[DFT-HSE06] Ti2Sn in P63/mmc: D(E) averaged from about 0.4 eV below to about 0.4 eV above E_F = 0.432 states/eV per atom
[DFT-HSE06] Sr3RhIn3Sn2 in P31m, neutral Sr vacancy, 27-atom cell (remark: doubtful: the average over energy may be far from the value at the Fermi level itself, and can even change the other way): D(E) averaged from about 0.4 eV below to about 0.4 eV above E_F = 0.470 states/eV per atom
[DFT-HSE06] CoPd2Ge5Sb3 in P1: D(E) averaged from about 0.4 eV below to about 0.4 eV above E_F = 0.290 states/eV per atom
[optB86b-vdW] RhPdCuAl in F-43m, neutral Rh vacancy (V_Rh), supercell size: 32 atoms: D(E) averaged from about 0.4 eV below to about 0.4 eV above E_F = 0.316 states/eV per atom